DFT results

compound  space group  method  energy of formation [eV/atom]
sodium lithium gallium carbide Na₃LiGa₄C₄  P6̄m2  r2SCAN  0.25